The etch step (*O)Si(CH3)3 + H2O(g) → *OH + Si(CH3)3(OH)(g) (H2O breaking the last Si-O back bond) on SiO2(101) (α-cristobalite) with a trimethylsilyl (TMS) coverage of 2.4 nm⁻², bound through O, and an OH coverage of 2.4 nm⁻² (1.63 nm² cell) was studied in r2SCAN+rVV10, where its length of the O–H bond formed in the reaction, in the product geometry equals 0.97 Å.